r2SCAN+rVV10 predicts that Te2AsPSe (space group C2/m, monoclinic) has an electron effective mass m* of 0.12 mₑ.